In-Ga-Zn oxide (amorphous, 1:2:1 metal atomic ratio), O atom (bonded to 1 In and 2 Ga at 1.83 to 2.24 Å), defect-free, quenched sample 8 by LAK on r2SCAN geometries (remark: such values missed their lab check; a learned potential made the glass) => quadrupole coupling C_Q of ¹⁷O 5.00 MHz